Calculated properties

(111) face of silicon with all top-layer atoms singly terminated by OH, etch step (*Si)3Si(OH) + HBr(g) → (*Si)3SiBr + H2O(g) (HBr replacing OH), 1.15 nm² slab model; HSE06-D3(BJ)//r²SCAN+rVV10 with a ωB97M-V cluster correction (remark: not checked against measurements); reaction energy (from the separated reactants to the separated products): -0.34 eV; reaction energy (from the separated reactants to the adsorbed products, before desorption): -0.51 eV; desorption energy of the gaseous product: 0.16 eV
surface reaction CHC(C)O_ads → CCO_ads + CH_ads over Mo(110); optB88-vdW//rev-vdW-DF2 (remark: not checked against measurements); reaction energy (each species adsorbed separately): -0.80 eV
AlBrCl2* dissociation to AlCl2* + Br* on the (110) face of the γ phase of TiAl, Al-terminated; RPBE//rev-vdW-DF2 (remark: this method puts whole depositions too far uphill); reaction energy (each species adsorbed separately): 0.05 eV
the reaction Ti(N(CH3)2)2NCl* → Ti(N(CH3)2)2N* + Cl* on N/Ti-terminated TiN(100); optB88-vdW//rev-vdW-DF2 (remark: this method puts whole depositions too far uphill); reaction energy (each species adsorbed separately): 0.59 eV
step Al(CH3)3(ad) + [Ni(tmeda)Cl2](ad) → Al(CH3)3Cl(ad) + [Ni(tmeda)Cl](ad) at the Al/Ni-terminated (110) face of NiAl, tmeda: tetramethylethylenediamine; RPBE//rev-vdW-DF2 (remark: this method puts whole depositions too far uphill); reaction energy (each species adsorbed separately): -0.67 eV
a-TiO2 with a surface OH coverage of 4.1 per nm², reaction [C2H5O]* + HfCl4 → Cl* + [C2H5O]HfCl3 at a full inhibitor layer of ethanol (bound by EtOH + OH* → C2H5O* + H2O; 4.1 per nm²), slab cell with a surface area of 1.46 nm²; rev-vdW-DF2//r²SCAN+rVV10 (remark: not checked against measurements; one patch of a glass that a learned potential made); reaction energy (from the separated reactants to the separated products): -0.08 eV
bond cleavage in Ta(NH3)Cl4* yielding Ta(NH2)Cl4* + H* on ε-TaN(10-11) terminated by N atoms; optB88-vdW//rev-vdW-DF2 (remark: this method puts whole depositions too far uphill; a bond is so stretched that an adsorbate may be little more than its pieces); reaction energy (each species adsorbed separately): -1.00 eV
process Mo(NH)Br3(a) → Mo(HBr)NBr2(a) on a β-Mo2N(001) slab terminated by Mo/N; optB88-vdW//rev-vdW-DF2 (remark: this method puts whole depositions too far uphill; the program warned about an electronic state; a bond is so stretched that an adsorbate may be little more than its pieces); reaction energy (each species adsorbed separately): 2.07 eV
a-HfO2 with a surface OH coverage of 6.7 per nm², reaction O-H* + Ru(tmm)(CO)3 → O-Ru(CO)3(tmm·H)* (Ru(tmm)(CO)3 = tricarbonyl(trimethylenemethane)ruthenium) at a full inhibitor layer of acetylacetone (enol) (bound by Hacac + OH* → C5H7O2* + H2O; 3.3 per nm²), less one molecule per cell,, slab cell with a surface area of 1.19 nm²; optB88-vdW//r²SCAN+rVV10 (remark: not checked against measurements; one patch of a glass that a learned potential made); reaction energy (from the separated reactants to the adsorbed products): 0.66 eV
amorphous Si3N4 with 4.3 NH2 and 4.3 NH per 100 Å² of surface, reaction [C4H7O2]* + HfCl4 → Cl* + [C4H7O2]HfCl3 at a full inhibitor layer of butanoic acid (bound by nPrCOOH + NH2* → C4H7O2* + NH3; 4.3 per nm²), slab cell with a surface area of 1.16 nm²; ωB97M-V//r²SCAN+rVV10 (remark: not checked against measurements; its edge-sharing tetrahedra may be unusually reactive; one patch of a glass that a learned potential made; the slab has a lower form); reaction energy (from the separated reactants to the adsorbed products): 0.31 eV
reaction Al(CH3CH(CH2)CH3)2* + ScCp2Cl* → Al(CH3CH(CH2)CH3)2Cl* + ScCp2* on Al/Sc-terminated Al3Sc(111); r²SCAN+rVV10//rev-vdW-DF2 (remark: this method puts whole depositions too far uphill); reaction energy (each species adsorbed separately): 0.09 eV
SiCl3N(CH3)2(a) → N(CH3)2(a) + SiCl3(a) at the Si-terminated WSi2(112) surface, tetragonal polymorph; r²SCAN+rVV10//rev-vdW-DF2 (remark: not checked against measurements); reaction energy (each species adsorbed separately): -0.93 eV
reaction CoCp(CO)2* → Co(cyclo[CCHCHCHCH])(CO)2* + H* on Si-terminated CoSi2(111) precovered with 1.3 Co(Cp) per nm², lateral cell area: 1.49 nm²; rev-vdW-DF2 (remark: this method puts whole depositions too far uphill; an adsorbed state may be short-lived); reaction energy (each species adsorbed separately): -0.09 eV
BPSG dielectric containing three boron and two phosphorus atoms per 14 silicon atoms (represented by Si28B6P4O75), reaction P=O + H2O → P(OH)-OH of one molecule with one P=O bond, at one 1.45 Å bond picked as typical, with the attacked P bonded to O at 1.45, O at 1.57, O at 1.57 and O at 1.58 Å, and the double bond's O to P at 1.45 Å, the 1st of 2 such; rev-vdW-DF2 on r²SCAN+rVV10 geometries (remark: the same calculation in r2SCAN+rVV10 missed its lab check on reaction energies; the glass is a bond-switching model); reaction energy (from the free gas and the empty glass, negative if favourable): -0.01 eV
the reaction N(CH3)2* → CH3NCH2* + H* on Cu(111); optB88-vdW//rev-vdW-DF2 (remark: not checked against measurements); reaction energy (each species adsorbed separately): 0.19 eV
SiI3CH3(ads) → SiI2CH3(ads) + I(ads) on Si-terminated TaSi2(10-12); optB88-vdW//rev-vdW-DF2 (remark: not checked against measurements; the surface itself rearranges); reaction energy (each species adsorbed separately): -1.41 eV
Cu2O(100) with a bridging OH density of 5.6 nm⁻², as a model of the native oxide on Cu, reaction O-H* + MoCl5 → O-MoCl4* + HCl at a full inhibitor layer of acetic acid (bound by AcOH + OH* → C2H3O2* + H2O; 5.6 per nm²), less one molecule per cell,, slab cell with a surface area of 1.43 nm²; r²SCAN+rVV10 (remark: not checked against measurements; the separated products may be too high); reaction energy (from the separated reactants to the separated products): -1.14 eV
reaction Pt(acac)* + H* → Pt* + Hacac* on Pt(111), Hacac: acetylacetone (enol), acac: acetylacetonate; rev-vdW-DF2 (remark: this method puts whole depositions too far uphill); reaction energy (each species adsorbed separately): 0.28 eV
bare Ru(0001) slab, reaction Ru(dmpd)2 → C14H21Ru* + H* (by C-H scission; Ru(dmpd)2 = bis(2,4-dimethylpentadienyl)ruthenium) at a full inhibitor layer of acetylacetone (enol) (bound by Hacac → C5H7O2* + ½ H2; 2.5 per nm²), slab cell with a surface area of 1.57 nm²; optB88-vdW//r²SCAN+rVV10 (remark: not checked against measurements; the inhibitors move aside, over an unknown barrier); reaction energy (from the separated reactants to the adsorbed products): -0.10 eV
decomposition of adsorbed CHC to adsorbed CH and adsorbed atomic carbon on Si-terminated Mo3Si(110); rev-vdW-DF2 (remark: not checked against measurements); reaction energy (each species adsorbed separately): 0.88 eV
decomposition of surface-bound CCO to surface-bound C2 and O on Rh(111) already carrying 7.9 O adatoms per nm², lateral cell area: 1.01 nm²; rev-vdW-DF2 (remark: not checked against measurements; the layer rearranges into a higher form than its reference, and a lower one may exist; the search may have missed a lower arrangement of the layer); reaction energy (each species adsorbed separately): 2.78 eV
reaction Ru(acac)2(CO)2* + H* → Ru(acac)(CO)2* + Hacac* on Ru/Si-terminated CsCl-type RuSi(110), Hacac: acetylacetone (enol), acac: acetylacetonate; r²SCAN+rVV10//rev-vdW-DF2 (remark: this method puts whole depositions too far uphill); reaction energy (each species adsorbed separately): -1.49 eV
decomposition of adsorbed CCHCHCHCCHC to adsorbed CHCCHCHCHC and adsorbed atomic carbon on the Ir(111) surface; rev-vdW-DF2 (remark: not checked against measurements); reaction energy (each species adsorbed separately): 0.13 eV
amorphous SiBCN with 8% H (modelled as Si28B24N54C8H10), reaction Si-N + H2O → Si-OH + H-N of one molecule with one Si-N bond, at one 1.81 Å bond picked for a low product, with the attacked Si bonded to 4 N, and the leaving N to 2 B and 1 Si at angles of 98° and 110° to the bond; r²SCAN+rVV10 (remark: this method missed its lab check on reaction energies; the glass is a bond-switching model; this glass's gap and easiest reactions may be those of defects; the molecule splits at another bond first); reaction energy (from the free gas and the empty glass, negative if favourable): -3.25 eV